First-principles data

[DD-PBE0 on HSE06 geometries] beta-Si3N4, As_{N}, charge -1, spin 1/2, on the N site with 3 Si at a mean 1.74 Å, about C1 symmetry, nucleus: Si with 4 N at 1.71 to 1.74 Å, 3.2 Å from the atom with the most spin (remark: this charge is never the stable one): ∫(ρ↑ − ρ↓) dV over the atom's Voronoi cell = 0.034 electrons
[r²SCAN on HSE06 geometries] monoclinic HfO2 in P21/c, Mo_{i}, charge -1, spin 1/2, about C1 symmetry, nucleus: Mo with 5 O at 2.12 to 2.36 Å and 3 Hf at 2.53 to 2.82 Å, part of the defect and with the most spin: ∫(ρ↑ − ρ↓) dV over the atom's Voronoi cell = 0.860 electrons